Calculated properties

With r²SCAN+rVV10, we obtain for the short-circuited Hf(0001)/Pca2_1-ZrO<sub>2</sub>(001)/Hf(0001) heterostructure (8 cation planes thick, hcp Hf strained to fit the film, abrupt single-domain model, polarization counted from cubic fluorite, planes counted from the interface that the polarization points away from) (remark: not checked against measurements) a cation ⟨q<sub>Bader</sub>⟩ in cation layer 1 of 2.28 e, a cation ⟨q<sub>Bader</sub>⟩ in cation layer 2 of 2.67 e, a cation ⟨q<sub>Bader</sub>⟩ in cation layer 3 of 2.68 e, a cation ⟨q<sub>Bader</sub>⟩ in cation layer 4 of 2.68 e, a cation ⟨q<sub>Bader</sub>⟩ in cation layer 5 of 2.68 e and a cation ⟨q<sub>Bader</sub>⟩ in cation layer 6 of 2.64 e.

Calculations on an O atom (bonded to 3 Ga at 1.83 to 1.90 Å) in Ga<sub>2</sub>O<sub>3</sub> (amorphous) (melt-quench model no. 6, without defects) with LAK on r²SCAN geometries (remark: such values missed their lab check; a learned potential made the glass) yield a ¹⁷O NMR quadrupolar coupling parameter C_Q of 4.60 MHz.

Calculations on the reaction Cu(Me-amd)* → Cu(CH3NC(CH3)NCH2)* + H* on Al/Cu-terminated η2-CuAl(001) (axes b < c < a) (Me-amd: N,N'-dimethylacetamidinate) with rev-vdW-DF2 (remark: this method missed its lab check; the barrier may be too low, as DFT didn't follow the whole path) yield a reaction barrier measured from the adsorbed reactant of 1.53 eV and a transition-state energy referenced to the vapour-phase reactant of -2.98 eV.

With PBEsol on HSE06 geometries, we obtain for an O vacancy (charge 0; 0.1 Å into the amorphous Al2O3 from the interface; nearest its centre are In at 1.7 Å, Al at 1.9 Å and O at 2.0 Å) in a stack of amorphous-Al<sub>2</sub>O<sub>3</sub>/bixbyite-In<sub>2</sub>O<sub>3</sub>(001) stack (remark: atoms' shifts narrowly missed their lab check; one small model of the interface; includes a wider rearrangement of the stack) an initial-state contribution to the defect-induced O 1s binding-energy shift of an atom 2.7 Å from the defect's center of 0.27 eV, an initial-state contribution to the defect-induced Al 2p binding-energy shift of an atom 2.8 Å from the defect's center of -0.67 eV, an initial-state O 1s core-level shift (CLS) in binding energy due to the defect for a single atom at 3.1 Å from its centre (3rd highest in value of 3 inequivalent sites there) of -0.50 eV, a change in O 1s binding energy on introducing the defect (initial-state model, single-atom value, 2nd highest among 3 kinds of site 3.1 Å from the defect centre) of -0.33 eV, a defect-induced ΔE<sub>B</sub>(O 1s) (initial state, one atom 3.1 Å from the defect center, highest of 3 distinct values there) of 0.03 eV and an initial-state contribution to the defect-induced O 1s binding-energy shift of an atom 3.2 Å from the defect's center of 0.12 eV.